Q: What does GGA-PBEsol give for Ti diffusion along the (20-21)[1-210] symmetric tilt grain boundary in hcp Ru (remark: the same calculation in r2SCAN missed its lab check)?
A: The energy of substitutional Ti relative to the lowest-energy Ti configuration there is 0.00 eV and the ΔE(Ti_Ru–V_Ru) vs. the lowest-energy Ti configuration there is 1.41 eV.

Q: What does GGA-PBEsol give for Ti diffusion along the Σ9 (114)[1-10] symmetric tilt grain boundary in bcc Mo (remark: the same calculation in r2SCAN missed its lab check)?
A: The energy of substitutional Ti relative to the lowest-energy Ti configuration there is 0.00 eV, the ΔE(Ti_Mo–V_Mo) vs. the lowest-energy Ti configuration there is 1.52 eV and the relative energy of the Ti interstitial or interstitialcy, referenced to the most stable Ti state there is 1.39 eV.